Computed values

With r2SCAN+rVV10, we obtain for U3TiSb5 [P63/mcm] an occupied Sb 5s band centre relative to E_F of -9.66 eV, a Sb 5p PDOS per atom integrated over occupied states of 3.4 and an occupied Sb 5p band centre relative to E_F of -3.01 eV.